First-principles data

Formula, Space group, Case, Method, Remark, Result
Mn2Si, P-62m, -, r²SCAN with spin–orbit coupling, -, magnetocrystalline anisotropy energy per unit volume 0.065 MJ/m³; magnetic anisotropy energy (MAE) 0.0079 meV per magnetic atom; μ₀H_a 0.092 T; dimensionless magnetic hardness (κ) 0.16; BH_max limit 123 kJ/m³
AlSiTe3, P-31m, -, r²SCAN with spin–orbit coupling, "The undoped crystal's own electrons and holes change the coefficient by 10 μV/K or more up to 10¹⁸ per cm³ at 900 K, and the second set's often at heavier doping and lower temperature too. Those values hang on the gap, and on giving electrons and holes the same relaxation time. r2SCAN usually makes a gap too narrow. HSE06 gives these bands a gap of 1.47 eV", Seebeck coefficient at zero doping and 600 K with 1/τ(E) ∝ DOS(E) -5 μV K⁻¹
Cu2HgSnSe2S2, Fmm2, -, r2SCAN, -, root-mean-square displacement of Cu along one axis at 0 K 0.055 Å; root-mean-square displacement of Hg along one axis at 0 K 0.045 Å; root-mean-square displacement of Sn along one axis at 0 K 0.039 Å; root-mean-square displacement of Se along one axis at 0 K 0.044 Å; root-mean-square displacement of S along one axis at 0 K 0.052 Å
YAlTeO6, P-31c, point defect v_Te, r²SCAN with HSE06 band edges, -, (3+/2+) triple donor level above the valence band 1.37 eV; (3+/2+) triple donor level below the conduction band 4.26 eV; (2+/+) double donor level above the valence band 2.13 eV; (2+/+) double donor level below the conduction band 3.50 eV
K3Al2As3, P21/m, "Mn on Al's site, in the growth that favours it most", r²SCAN+rVV10 with HSE06 band edges, -, defect formation enthalpy with the Fermi energy at midgap 0.18 eV
Ca5Ga6O14, Cmc21, "Mn on Ga's site, site 8b at 0.14 0.15 0.74, in the growth that favours it most", r²SCAN with HSE06 band edges, -, defect formation energy of the 0 charge state for EF at the valence band edge 1.05 eV
Zn2Ge2As3P, C2, -, r2SCAN, -, polaron effective mass mp* (holes) 0.28 m_0
Rb2CoTe3O12, R-3m, -, r2SCAN, -, number of 5p electrons per tellurium atom in filled states 1.3; occupied Te 5p band centre relative to the VBM -6.40 eV; number of 2p electrons per oxygen atom in filled states 5.0; occupied O 2p band centre relative to the VBM -3.13 eV